DFT results

monoclinic Na3Ca2WO6 (C2/m) was studied in r2SCAN+U, where its formation energy equals -2.49 eV/atom. tetragonal potassium thiogallate (I-42d) was studied in PBE, where its formation energy equals -1.02 eV/atom. Within r2SCAN, monoclinic Mg2NbN3 (C2/m) is found to have a formation energy of -1.22 eV/atom. Within HSE06, hexagonal NaCdP (P63/mmc) is found to have a formation energy of -0.34 eV/atom.